{"formula": "Ag₂CdThTe₄", "sg": "P2/m", "xc": "PBEsol", "energy of formation [eV/atom]": -0.43}